First-principles data

La3NiGeS7 (space group P1) | HSE06 hybrid DFT | calculated band gap Eg: 2.24 eV
IrTaO4 (space group I41md), start: r²SCAN | G₀W₀@r2SCAN | min. Eg^dir (G0W0, r2SCAN start): 2.30 eV | difference between the direct and fundamental band gaps (G0W0 from r2SCAN): 0.00 eV
Y4Te5 (space group I4/m), face: (0 0 1) | r2SCAN meta-GGA | relative area of the {001} form in the equilibrium morphology: 37 %
Hg3(HF)2(OH)3F3 (space group P21) | r2SCAN+rVV10 | shear modulus: 13 GPa | Young's modulus of elasticity: 35 GPa
Zn2(OH)3Cl (space group Pnma) | r2SCAN+rVV10 | enthalpy of formation: -1.36 eV/atom
TlScSiS4 (space group C2/m) | HSE06 hybrid DFT | calculated smallest direct band-gap energy Eg,dir: 2.95 eV | calculated band gap with SOC: 2.83 eV
V7SiO20 (space group P-1) | r2SCAN+U | V/N: 13.8 Å³ per atom
CaPt3P (space group P4/nmm) | DFT (PBEsol) | bulk modulus B0: 161 GPa
R-Nb2O5 (space group C2/m), (111) facet | r2SCAN+rVV10 | E_surf: 0.97 J/m²
ordered Mg0.625Hg0.375 (space group P63/mcm) | r2SCAN meta-GGA | enthalpy of formation: -0.23 eV/atom; vs experimental value: formation enthalpy -217 kJ/mol for Mg5Hg3 (298 K, Knudsen effusion mass spectrometry)
Sc2ON (space group P63/mmc) | r2SCAN meta-GGA | bulk modulus B0: 193 GPa
Y7NiPd2H (space group Cmc21) | r2SCAN meta-GGA | ρ: 5.58 g/cm^3 | cohesive energy Ec: 4.48 eV/atom | density of states at the Fermi level: 1.066 per eV per atom
Sr2FeTiO6 (space group R-3m), neutral oxygen vacancy, in the oxygen-rich limit | r2SCAN+U | defect formation energy: 0.66 eV
Cu2TiO3 (space group C2/m) | r2SCAN+U | total magnetic moment per atom: 0.00 μB per atom
LaAuSe (space group P63/mmc) | r2SCAN+rVV10 | total magnetic moment per atom: 0.00 μB per atom
Co5SiB2 (space group I4/mcm), (114) facet | r2SCAN meta-GGA | E_surf: 2.44 J/m²
SrPr2Al2O7 (space group I4/mmm) | r2SCAN+rVV10 | ρ: 6.30 g/cm^3 | energy above the convex hull of competing phases: -3 meV/atom
AgMg2InS4 (space group I-42m), lanthanum substituting for magnesium | a hydrogen-like model (on r2SCAN+rVV10's band mass) (remark: a hydrogen-like estimate) | EC − ED for La (HSE06): 0.06 eV | depth of the deepest CTL from the closest band edge (HSE06 hybrid functional): 0.06 eV
ordered Y2Mg0.25Cd0.75Se4 (space group P-4m2) | r2SCAN+rVV10 | V/N: 28.3 Å³ per atom
Ta3W5Mo4 (space group C2/m) | DFT (PBEsol) | enthalpy of formation: -0.12 eV/atom
W9FeAl (space group P4/nmm) | r2SCAN meta-GGA | calculated band gap Eg: 0.00 eV
Li5V12O30 (space group Amm2) | r2SCAN meta-GGA | V/N: 12.7 Å³ per atom
Li2CdTiTe4 (space group I-42m) | r2SCAN+rVV10 | ρ: 4.52 g/cm^3 | energy above the convex hull of competing phases: 117 meV/atom | cohesive energy Ec: 3.20 eV/atom
Li3W2N5 (space group Cmc21) | r2SCAN+rVV10 | ρ: 6.17 g/cm^3 | energy above the convex hull of competing phases: 70 meV/atom | cohesive energy Ec: 5.31 eV/atom